Formula, Space group, System, Method, Remark, Result, observed
chromium niobium ruthenium selenide (CrNbRuSe6), R3m, -, r2SCAN+rVV10, -, volume 21.2 Å³ per atom, -
cesium manganese iron oxide (Cs4MnFe3O8), P21212, transition: Néel, "HSE06 fit to orders, Monte Carlo", -, Néel temperature by the fit to orders in HSE06 566 K, -
magnesium iron oxide (MgFe4O5), C2221, -, r2SCAN+U, -, magnetic moment 0.00 μB per atom, -
Nd4OSb2, I4/mmm, -, DFT (r2SCAN), -, volume 27.2 Å³ per atom, -
WFe2CoP2, Pmn21, (110) surface, DFT (r2SCAN), -, work function 4.46 eV, -
palladium hafnium oxide (Pd2HfO5), P21, -, DFT (r2SCAN), -, density 8.28 g/cm³; energy above competing phases 110 meV/atom; cohesive energy 5.23 eV/atom, -
rubidium lithium iron oxide (RbLiFe2O4), P1, -, r2SCAN+U, -, magnetic moment 0.00 μB per atom, -
tantalum nitride (TaN), P-62m, -, DFT (r2SCAN), -, density 14.25 g/cm³; energy above competing phases -108 meV/atom; cohesive energy 7.73 eV/atom; states at Fermi level 0.08 per eV per atom, "density 14.36 g/cm³ (hexagonal, theoretical (X-ray) density), cohesive energy 7.8 eV per atom (hexagonal, atomization enthalpy at 298 K, thermochemical cycle)"
gold molybdenum telluride (Au4MoTe4), P21, -, r2SCAN+rVV10, -, density 9.36 g/cm³; energy above competing phases 81 meV/atom; cohesive energy 3.53 eV/atom; states at Fermi level 0.01 per eV per atom, -
Tm4OsTe, Pnma, -, DFT (r2SCAN), 4f moments left out, magnetic moment 0.00 μB per atom, -
La2Pd3Cu2, Cmcm, -, DFT (r2SCAN), -, magnetic moment 0.00 μB per atom, -
Ti-Ga compound Ti3Ga2, I4/mmm, -, DFT (r2SCAN), -, density 5.88 g/cm³; energy above competing phases 81 meV/atom; cohesive energy 4.38 eV/atom; states at Fermi level 0.63 per eV per atom, -
yttrium rhodium zinc silicide (YRhZnSi), Pmmm, -, DFT (r2SCAN), -, formation energy -0.90 eV per atom, -
gold iridium oxide (AuIrO4), P42/m, -, DFT (r2SCAN), -, volume 15.2 Å³ per atom, -
AuGaGeO5, P-1, -, DFT (r2SCAN), -, calculated least direct gap 1.77 eV, -
MnCoB, Pnma, (012) surface, DFT (r2SCAN), -, work function 4.46 eV, -
ILa4O4Sb, P-1, (01-1) surface plane, r2SCAN+D4, -, surface energy 0.75 J/m², -
iron tungsten nitride (FeWN2), P63/mmc, -, DFT (r2SCAN), -, magnetic moment 1.00 μB per atom, -
RhSCl, P3m1, -, AMSET (on r2SCAN's bands), -, mobility of electrons in the cell 18.1 cm²/(V s); mobility of holes in the cell 9.2 cm²/(V s), -
bismuth rhodium oxide (Bi6RhO12), R-3, -, DFT (r2SCAN), -, formation energy -1.13 eV per atom, -
Ba2NiSeO6, P63mc, -, r2SCAN+U, -, shear modulus 61 GPa; Young's modulus 154 GPa, -
AgGeNbO6Sr, R3, -, DFT (r2SCAN), -, magnetic moment 0.00 μB per atom, -
C3F18LiP, P-1, -, G0W0 from r2SCAN, -, calculated least direct gap by G0W0 with spin-orbit coupling 14.00 eV; calculated excess of the least direct gap over the band gap by G0W0 with spin-orbit coupling 0.00 eV, -
platinum gallium aluminum oxide (PtGaAlO5), C2/m, -, DFT (r2SCAN), -, magnetic moment 0.00 μB per atom, -
lithium yttrium bismuth fluoride (Li4Y3BiF16), P-4, -, G0W0 with spin-orbit coupling, -, calculated band gap 8.35 eV, -
Cu2Mn2WTe6, P-421m, -, r2SCAN+rVV10, -, bulk modulus 23 GPa, -
iron titanium nitride (Fe3Ti2N3), I4/mmm, -, DFT (r2SCAN), -, density 6.21 g/cm³; energy above competing phases 153 meV/atom; cohesive energy 5.60 eV/atom; states at Fermi level 0.58 per eV per atom, -
vanadium manganese carbide (V3Mn6C), I4/mmm, -, DFT (r2SCAN), -, bulk modulus 114 GPa, -
BOTi3, Cmcm, -, "r2SCAN, harmonic", -, "lowest optical phonon at Γ (negative if imaginary) by r2SCAN 184 cm⁻¹; highest phonon at Γ without the LO shift by r2SCAN 578 cm⁻¹; lowest phonon among the waves that double the cell (negative if imaginary) by r2SCAN 110 cm⁻¹; most imaginary phonon (negative, or 0 if there is none) by r2SCAN 0 cm⁻¹; top of the phonon spectrum by r2SCAN 593 cm⁻¹; mean phonon frequency by r2SCAN 346 cm⁻¹", -
cadmium beryllium selenide (CdBeSe2), I-42d, -, r2SCAN+rVV10, -, volume 21.9 Å³ per atom, -
YRuVO6, Pmna, -, DFT (r2SCAN), -, volume 12.2 Å³ per atom, -
mercury nickel oxide (HgNi4O5), P63/mmc, -, r2SCAN+U, -, largest atomic moment 1.67 μB; magnetisation 0.00 T; lead of parallel spins over the best other order -79 meV per magnetic atom, -